DFT results

- As$_{2}$GaIn (F-43m): HSE formation energy -0.37 eV/atom
- NaNO3 (Pnma): r2SCAN+rVV10 formation energy -1.03 eV/atom [measured: NaNO3 (R-3c): formation enthalpy -111.8 kcal/mol (298 K)]
- Pd9Te4 (P21/c): r²SCAN formation energy -0.32 eV/atom
- Ba$_{4}$KO$_{5}$Rb (P2/m): r2SCAN+rVV10 formation energy -2.35 eV/atom
- RhTaO4 (I41md): r2SCAN+rVV10 formation energy -2.23 eV/atom
- Cl$_{5}$Cu$_{2}$Li$_{2}$NaSi$_{4}$Sr$_{8}$ (R-3m): HSEsol formation energy -1.18 eV/atom
- stannite Ag$_{2}$GeSe$_{4}$Zn: r2SCAN+rVV10 formation energy -0.34 eV/atom
- AuCu$_{3}$N$_{8}$P$_{4}$ (P-4): r²SCAN formation energy -0.13 eV/atom
- monoclinic Cr$_{3}$Te$_{4}$: r²SCAN formation energy -0.47 eV/atom
- Al$_{18}$Hf$_{3}$MgZn$_{2}$ (Pmmm): r²SCAN formation energy -0.20 eV/atom
- As$_{2}$Sb$_{2}$Te$_{3}$ (P-3m1): r2SCAN+rVV10 formation energy 0.02 eV/atom
- AlB$_{6}$Ba$_{6}$BiO$_{18}$ (R-3): r2SCAN+rVV10 formation energy -2.95 eV/atom
- Bi$_{2}$GeO$_{8}$W (P-1): r²SCAN formation energy -1.78 eV/atom
- AuBaCsPt (Pmmn): r²SCAN formation energy -0.57 eV/atom
- N-phase sodium niobate: GGA-PBEsol formation energy -2.56 eV/atom [measured: NaNbO3 (Pbcm): formation enthalpy -1315.9 kJ/mol (298 K)]
- Cs$_{3}$H$_{3}$S$_{2}$Se (P-1): HSE formation energy -0.84 eV/atom
- B$_{3}$C$_{3}$Er (P-62m): r2SCANh formation energy -0.38 eV/atom
- LaO$_{9}$V$_{3}$ (C222$_{1}$): r²SCAN formation energy -2.82 eV/atom
- Ba$_{7}$Ga$_{24}$Ru$_{8}$ (P4/mmm): r²SCAN formation energy -0.49 eV/atom
- Al$_{4}$As$_{6}$O$_{21}$ (P-62c): r²SCAN formation energy -1.88 eV/atom
- Ge$_{4}$Lu$_{7}$O$_{20}$Tl (P1): r²SCAN formation energy -2.90 eV/atom
- HfH2S (Pmmn): r²SCAN formation energy -0.90 eV/atom
- GaAs2O6 (P63): r²SCAN formation energy -1.51 eV/atom
- HfTi2C3 (P-3m1): r²SCAN formation energy -0.97 eV/atom
- K2VSbSe2S3 (P21/m): r2SCAN+rVV10 formation energy -0.98 eV/atom
- CaIrSi (P2$_{1}$3): r²SCAN formation energy -0.80 eV/atom
- Mn8Ga2Al7Sn (Cmcm): r²SCAN formation energy -0.24 eV/atom
- lacunar spinel AlS$_{8}$V$_{4}$ (R3m): r²SCAN formation energy -1.20 eV/atom
- BaHf$_{6}$N$_{9}$ (P-1): r²SCAN formation energy -1.66 eV/atom
- CuCdGeO4 (Pnma): HSE formation energy -1.26 eV/atom
- CsCuUTeS$_{2}$ (Cmcm): r2SCAN+rVV10 formation energy -1.30 eV/atom
- Ru$_{2}$Sb$_{2}$Sr (I4/mmm): r²SCAN formation energy -0.51 eV/atom